{"compound": "polar orthorhombic Hf0.5Zr0.5O2(001) thin film (space group Pca2_1) with cobalt-terminated CoSi2(001) top and bottom electrodes shorted together", "system": "8 cation planes thick, ordered alloy, fluorite-type CoSi2 strained to fit the film, abrupt single-domain model, polarization counted from cubic fluorite, at the interface that the polarization points away from", "method": "r2SCAN+rVV10", "remark": "not checked against measurements; the electrode is strained by up to 5.1%", "surface density of contacts between the film's O and the electrode's Co [per nm²]": 15.1, "minimum distance between O in the film and Co in the electrode [Å]": 2.02, "mean contact distance d(O_film–Co_electrode) [Å]": 2.03, "surface density of contacts between the film's Hf and the electrode's Co [per nm²]": 11.4, "minimum distance between Hf in the film and Co in the electrode [Å]": 3.21, "mean contact distance d(Hf_film–Co_electrode) [Å]": 3.45}